First-principles data

Formula & Symmetry & System & Method & Energy above rivals once emptied of Li [meV per atom] \\
\hline
orthorhombic Li$_{2}$Ni$_{3}$F$_{12}$ & No. 35 & element: Li & r2SCAN meta-GGA & 56 \\
monoclinic Li$_{2}$Co$_{2}$(PO$_{4}$)(P$_{2}$O$_{7}$) & No. 8 & element: Li & r2SCAN+U & 89 \\